First-principles data

Q: What does DD-RSH-CAM give for $\mathrm{Mo_{Ba}}$ in rhombohedral BaTiO$_3$ (R3m, #160) (remark: a charge may not be stable; less sure for a partly filled d or f shell)?
A: The (2+/+) thermodynamic transition level above the valence band edge is 3.02 eV and the (2+/+) thermodynamic transition level below the conduction band edge is 2.17 eV.

Q: What does HISS give for a vacancy of O next to a vacancy of O in α-Al2O3 (R-3c) (net spin 1 μB at charge +3 and 0 μB at charge +2) (remark: one charge is never the lowest (negative U); the pair isn't bound at some charges; this method missed its lab check)?
A: The (3+/2+) thermodynamic transition level above the valence band edge is 3.43 eV and the (3+/2+) thermodynamic transition level below the conduction band edge is 6.01 eV.

Task: estimate the HSE06 result for the $\mathrm{O_{C}}$–$\mathrm{Ge_{Si}}$ pair in 4H-SiC (P6$_3$mc, #186) (lowest-energy configuration for each charge state) (remark: its two charges lie on unlike sites or axes; not checked against measurements).
Answer: (2+/+) thermodynamic transition level above the valence band edge 1.81 eV, pressure dependence of the (+2/+1) level above E$_V$, d(E$_T$ − E$_V$)/dP 12 meV/GPa and d[E$_C$ − ε(+2/+1)]/dP -10 meV/GPa

Q: What does DD-r²SCAN give for the $\mathrm{Nb_{Zr}}$–$\mathrm{Ca_{Zr}}$ pair in monoclinic ZrO$_2$ (P2$_1$/c, #14) (lowest-energy configuration for each charge state) (remark: its two charges lie on unlike sites or axes; not checked against measurements)?
A: The (-/2-) thermodynamic transition level above the valence band edge is 4.60 eV, the pressure dependence of the (-1/-2) level above E$_V$, d(E$_T$ − E$_V$)/dP is 18 meV/GPa and the d[E$_C$ − ε(-1/-2)]/dP is -16 meV/GPa.

Q: What does DD-r²SCAN give for the $\mathrm{Te_{Si}}$–$\mathrm{Pt_{Si}}$ pair in diamond cubic Si (lowest-energy configuration for each charge state)?
A: The (2+/+) thermodynamic transition level above the valence band edge is 0.24 eV, the pressure dependence of the (+2/+1) level above E$_V$, d(E$_T$ − E$_V$)/dP is 0 meV/GPa and the d[E$_C$ − ε(+2/+1)]/dP is -17 meV/GPa.

Task: estimate the HSE06 result for $\mathrm{Mn_{In}}$ in bixbyite In$_2$O$_3$ (6-fold O-coordinated In site, mean distance 2.18 Å, total magnetic moment 3 μB for q = +1 and 4 μB for q = 0, metastable configuration for q = 0).
Answer: (+/0) thermodynamic transition level above the valence band edge 1.90 eV and (+/0) thermodynamic transition level below the conduction band edge 0.70 eV

Q: What does HSE06 give for interstitial H next to interstitial O in monoclinic HfO2 (P21/c) (net spin 1 μB at charge +2 and 0 μB at charge +1, in a metastable form at charge +1) (remark: the pair isn't bound at some charges; one charge is only metastable)?
A: The (2+/+) thermodynamic transition level above the valence band edge is 0.85 eV and the (2+/+) thermodynamic transition level below the conduction band edge is 4.87 eV.

Task: estimate the HSE06 result for $\mathrm{Cu_{i}}$ in ordered Mg$_{0.5}$Zn$_{0.5}$O (Pmc2$_1$, #26) (chemically ordered alloy) (remark: a lower state may be missing; less sure for a partly filled d or f shell; the host's gap may be too narrow; this method missed its lab check).
Answer: (2+/+) thermodynamic transition level above the valence band edge 1.00 eV and (2+/+) thermodynamic transition level below the conduction band edge 2.87 eV

Q: What does HSE06 give for the $\mathrm{H_{i}}$–$\mathrm{C_{N}}$ pair in β-Si$_3$N$_4$ (3-fold Si-coordinated N site, mean distance 1.74 Å, total magnetic moment 1 μB for q = -1 and 0 μB for q = -2, metastable configuration for q = -2) (remark: one charge is never the lowest (negative U); the pair isn't bound at some charges)?
A: The (-/2-) thermodynamic transition level above the valence band edge is 5.34 eV and the (-/2-) thermodynamic transition level below the conduction band edge is 0.43 eV.

Task: estimate the HSE06 result for Si on As's site in Ga7AlAs8 (F-43m) (an ordered alloy, on the 16e site with 4 Ga neighbours at a mean 2.46 Å) (remark: spin-orbit coupling matters here, and is left out; may be too deep; not checked against measurements).
Answer: (0/-) thermodynamic transition level above the valence band edge 0.12 eV and (0/-) thermodynamic transition level below the conduction band edge 1.36 eV

Task: estimate the DD-r²SCAN result for B on Al's site next to Ca on Al's site in wurtzite AlN (P63mc) (in its lowest form at each charge) (remark: not checked against measurements).
Answer: (+/0) thermodynamic transition level above the valence band edge 1.02 eV, pressure dependence of the (+1/0) level above E$_V$, d(E$_T$ − E$_V$)/dP 0 meV/GPa and d[E$_C$ − ε(+1/0)]/dP 44 meV/GPa

Task: estimate the r2SCAN result for $\mathrm{N_{i}}$ in ordered Hf$_{0.5}$Zr$_{0.5}$O$_2$ (Pc, #7) (spin magnetic moments of 0 and 1 μB in charge states -1 and -2, respectively) (remark: one charge is never the lowest (negative U); this method missed its lab check).
Answer: (-/2-) thermodynamic transition level above the valence band edge 3.27 eV and (-/2-) thermodynamic transition level below the conduction band edge 1.20 eV